HfIn2Br6 [Fm-3m, #225], (110) surface plane by r²SCAN (remark: perhaps lowered by a distortion) → specific surface energy 0.05 J m-2
GaFe7 [I4/mmm, #139], (100) surface plane by r²SCAN → specific surface energy 2.33 J m-2
Be2CaSb2 [P-3m1, #164], (01-11) surface plane by r2SCAN+rVV10 → specific surface energy 0.50 J m-2
Ga2ZnCl4 [P2_1/c, #14], (100) surface plane by r2SCAN+rVV10 → specific surface energy 0.10 J m-2